monoclinic HfO2 [P21/c], Si atom occupying a Hf lattice site, charge +1, spin 1/2, about C1 symmetry, nucleus: O with 3 Hf at 2.07 to 2.19 Å and 1 O at 2.19 Å, with the most spin by HSE06 => ¹⁷O principal hyperfine coupling constant (smallest in magnitude) 8.13 MHz, intermediate-magnitude principal value of the ¹⁷O hyperfine tensor 8.78 MHz, largest-magnitude principal value of the ¹⁷O hyperfine tensor -236 MHz, core-polarisation term of the isotropic ¹⁷O HFCC 69.7 MHz